{"compound": "monoclinic indium orthoniobate (InNbO4)", "space_group": "P2/c", "method": "G0W0@r²SCAN", "calculated least direct gap by G0W0, before the exciton [eV]": 5.20}
{"compound": "orthorhombic BiTa3O9", "space_group": "Pnma", "system": "gap: G0W0", "method": "G0W0@r²SCAN", "calculated least direct gap by G0W0, before the exciton [eV]": 4.44}